Simulation summary

Within r2SCAN, CaAgGa6 (space group P4/mmm) is found to have a density ρ of 5.98 g/cm^3.
Within r2SCAN, As2 Cu1 Tm1 (space group No. 129) is found to have a density ρ of 8.78 g/cm^3.
Mn1 Rh1 Sn1 Ti1 (space group No. 216) was studied in r2SCAN, where its density ρ equals 8.54 g/cm^3.
Within r2SCAN, Al3 Fe1 Sc2 (space group No. 166) is found to have a density ρ of 3.66 g/cm^3.